Calculated properties

r2SCAN-D4/SMD//B3LYP-D4 with 12 explicit outer waters predicts that the reaction [Cr(H$_2$O)$_6$]³⁺ + C$_3$H$_2$O$_4$²⁻ ⇌ [Cr(C$_3$H$_2$O$_4$)(H$_2$O)$_4$]⁺ + 2 H$_2$O in aqueous solution (ligand, in any protonation state: malonate) (remark: the same calculation in ωB97M-V/SMD missed its lab check; the method's mean absolute error on like measurements is 1.9 log units) has a log10 of the binding constant at 25 °C of 14.9.
transition-state theory on rev-vdW-DF2//r2SCAN+rVV10 predicts that the etch step CH3F(g) → CH3 (on 1 N) + F (on 1 Al) (CH3F breaking its C-F bond) on bare AlN(10-10) (0.93 nm² cell) (remark: not checked against measurements) has a log10 of the rate of crossing the barrier in s⁻¹ (from the gas at 1 Torr, per free site, 250 °C) of 3.1, a log10 of the rate of crossing the barrier in s⁻¹ (from the gas at 1 Torr, per free site, 600 °C) of 3.2, a log10 of the rate constant of crossing the barrier in s⁻¹ (from the adsorbed state, 25 °C) of 0.3, a log10 of the rate constant of crossing the barrier in s⁻¹ (from the adsorbed state, 250 °C) of 5.6 and a log10 of the rate constant of crossing the barrier in s⁻¹ (from the adsorbed state, 600 °C) of 8.5.
rev-vdW-DF2 predicts that H abstraction from adsorbed cyclo[CH$_2$CH$_2$CH$_2$CH$_2$CH$_2$] giving adsorbed cyclo[CH$_2$CH$_2$CH$_2$CH$_2$CH] and adsorbed H on Si-terminated C54-TiSi$_2$(111) (remark: this method missed its lab check) has an activation barrier from the adsorbed reactant of 1.43 eV and an energy of the transition state relative to the gas-phase reactant of 1.02 eV.
HISS gives an O vacancy in amorphous In-Ga oxide (In:Ga = 3:1) (180-atom sample no. 1, Fermi level at the conduction band minimum, against ½O2) (remark: a learned potential made the glass; not checked against measurements) a formation energy at the most stable site (charge +2) of 2.56 eV.